First-principles data

formula; symmetry; system; functional; remark; result; observed
RuFe2Pd; P4/mmm; -0.75% biaxial strain in the (100) plane; PBEsol; not the ground state; magnetic moment per atom 1.68 Bohr magnetons per atom; -
2H-SiC; P63mc; -1.2% uniaxial strain along [1-100]; GFN1-xTB (tight binding); -; computed direct band gap 4.172 eV; unstrained SiC (3C, F-43m): smallest direct gap = 6.0 eV (298 K)
HgZnPI; Pmm2; ε_biax = +2% in the (001) plane; GW (G0W0 from PBE); -; computed VBM–CBM gap 2.04 eV; -
Li18Pb5Si3; P3m1; -; PBE; -; formation energy per atom -0.25 eV/atom; -
PtInSn; F-43m; -; WC; -; "density of states within about 0.2 eV of the Fermi energy 0.314 states/eV per atom; average Fermi velocity 10.53 10⁵ m/s"; -
GeSSe; P3m1; -; PBE+D3(BJ); -; "D_calc 4.888 g/cm^3; average nearest-neighbor distance 2.480 Å; length of lattice vector a 3.507 Å; lattice constant c 5.858 Å; avg. NN distance at the Ge site (6 neighbors) 2.495 Å"; GeSSe (α): density = 4 g/cm³
LaBa2Cu3O7; Pmmm; -; PBEsol; -; "D_calc 6.785 g/cm^3; average nearest-neighbor distance 2.095 Å; length of lattice vector a 3.849 Å; lattice parameter b 3.912 Å; lattice constant c 11.64 Å; avg. NN distance at the La site (8 neighbors) 2.490 Å"; a = 3.923, c = 11.782 Å (La-123 structure, X-ray diffraction, on the paper's own axes)
GeSb2Se2Te2; I-4m2; -; PBEsol; -; average volume per atom 28.5 Å3/atom; -
YSc2InN4; I4/mmm; -4.5% uniaxial strain along [110]; PBE; -; average volume per atom 12.5 Å3/atom; -
VOBr; -; 2D form, isotropic in-plane strain of +1.5%; MACE-MPA-0 (machine-learned potential); -; "E_strain 4.423 meV/atom; mean normal membrane stress (tension positive) 2.061 N/m"; -
KCr2TiF11; C2/m; -; PBE+U; -; "length of lattice vector a 8.977 Å; lattice parameter b 7.482 Å; lattice constant c 7.220 Å; angle β between the conventional lattice vectors a and c 113.8 °"; -
Ag2AlInTe4; I-4; -1.6% biaxial strain in the (001) plane; r²SCAN; -; "E_strain 2.329 meV/atom; average in-plane stress (tensile positive) -0.724 GPa"; -
BaSrZrSnO6; P4/nmm; -; PBE; doubtful: it includes the strain energy of another functional's geometry; relative energy E_rel (reference: F-43m ordering) 17.37 meV/atom; -
Mg2Cd2CaZnSe6; Cm; -; r²SCAN; -; avg. NN distance at the Se site (4 neighbors) 2.630 Å; -
Na2Si2O5; Ccc2; ε_biax = +0.5% in the (001) plane; PBE; -; electron effective mass m* 0.51 m_e; -
VHfTaSe6; P3m1; -; LDA; -; "density of states within about 0.2 eV of the Fermi energy 0.510 states/eV per atom; spin polarization near the Fermi level 11.69 %; maximum site-projected spin moment 0.837 Bohr magnetons"; -